DFT results

[HSEsol] Fe₅Si(010) surface in Cmmm, d_slab = 5.9 Å: magnetic moment per atom = 2.28 μB/atom
[HSE12s] Ni₂Co₂Ru in C2/m: magnetic moment per atom = 1.65 μB/atom
[r2SCAN+SOC] SmKF₄ in Pnma: magnetic moment per atom = 0.83 μB/atom
[DFT-r2SCAN] Al₅Co₆Nb in Cmmm: magnetic moment per atom = 0.22 μB/atom
[DFT-r2SCAN] Cs2TlMnCl6, (110) film, about 8 Å thick (on the ordered crystal's own axes), with Br for the outermost Cl: magnetic moment per atom = 0.40 μB/atom
[DFT-PBEsol] Ni5Cu in P4/mmm, (101) surface, 4.8 Å film: magnetic moment per atom = 0.55 μB/atom
[DFT-r2SCAN] Ga₂Cu₃Pd₄, (101̄0) surface slab, ≈7-Å-thick layer with the outermost Cu substituted by Mn, indices in the ordered crystal's lattice basis: magnetic moment per atom = 0.52 μB/atom
[DFT-r2SCAN] CsKMnCl4Br2 in I-4m2: magnetic moment per atom = 0.33 μB/atom
[DFT-r2SCAN] MnNiF6 in R-3, (11-20) surface, 4.9 Å film: magnetic moment per atom = 0.62 μB/atom
[DFT-PBEsol] Cu₂NiMn(100) surface in I4̄m2, d_slab = 3.6 Å: magnetic moment per atom = 1.14 μB/atom
[MS-PBEl] ordered Mo₀.₅W₀.₅IrRh₃Ni₃ in I4̄2m: magnetic moment per atom = 0.32 μB/atom
[DFT-r2SCAN] Fe₂P (diiron phosphide) in Pnma, (100) surface plane, d_slab = 11.0 Å: magnetic moment per atom = 1.14 μB/atom
[DFT-PBEsol] Mn₂ErSi₂ in I4/mmm: magnetic moment per atom = 1.23 μB/atom
[DFT-PBEsol] Ni₂Pt₅Co₂Fe(110) surface in P2/m, d_slab = 6.9 Å: magnetic moment per atom = 1.03 μB/atom
[PBEsol+SOC] InPd₂Pu₂ in P4/mbm (remark: not the ground state): magnetic moment per atom = 1.95 μB/atom
[DFT-PBEsol] VCaAs₂O₈ in C2/m: magnetic moment per atom = 0.08 μB/atom